Computed values

Ag adatom at a close-packed Ir(100) step; r2SCAN+rVV10; first-neighbour Ir distance at the step foot: 2.78 angstrom; Bader partial charge at the base of the step: 0.23 e; Hirshfeld local magnetic moment magnitude at the bottom of the step: 0.00 μB